Calculated properties

crystal; symmetry; functional; mean Zr-site bond distance (CN = 7) [Å]
ordered Zr0.5Ti0.5Si; P2_1/m; DFT (PBE); 2.739
ordered Hf0.375Zr0.625Si; Pm; DFT (PBE); 2.783
ZrWO4; Pc; DFT (PBE); 2.169
monoclinic zirconia; -; DFT (PBE); 2.174